{"formula": "CoSb2-type RhP2", "xc": "r2SCAN", "highest principal lattice thermal conductivity (LTC) at 300 K from an r2SCAN phonon BTE calculation [W/(m·K)]": 46.21, "increase in κL from natural abundance to isotopically pure at 300 K in r2SCAN [%]": 0}
{"formula": "rhombohedral WHfLi2O6", "sg": "R3", "xc": "r2SCAN", "r2SCAN-BTE κl ∥ a at 300 K [W/(m·K)]": 4.53, "κ_lat,b (300 K, BTE, r2SCAN) [W/(m·K)]": 4.53, "κL along c at 300 K (r2SCAN-BTE) [W/(m·K)]": 5.80, "r2SCAN BTE mean free path Λ50 at 50% thermal conductivity accumulation at 300 K [nm]": 18.6, "isotope-pure κph at T = 300 K, averaged over directions (BTE, r2SCAN) [W/(m·K)]": 4.98, "four-phonon scattering fraction for heat-carrying modes at 300 K from the Boltzmann transport equation with r2SCAN [%]": 7.6}